Calculated properties

thermal ALD of MoSi2 on Si-terminated hexagonal MoSi2(10-11) from Mo(N(CH3)2)4, then SiCl4, then H2 (doses: 10 Pa for 2 s then 100 Pa for 10 s then 100 Pa for 10 s, with 5 s purges) was studied in a mean-field microkinetic model on rev-vdW-DF2 (worse than guessing on published processes) (remark: this model missed its lab check; growth from the precursor alone may be false; the model has no sink for the precursor's carbon, so any that stays limits growth; saturation is unsure, as dense layers rebuild the surface; unlimited, CVD-like growth from an endless supply of gas, off the film's composition, with solid C favoured; the precursor alone deposits more if its residues can form a compound), where its net Mo loading per cycle at T = 400 °C equals 4500 atoms/nm² and its net Si loading per cycle at T = 400 °C equals 0.42 atoms/nm².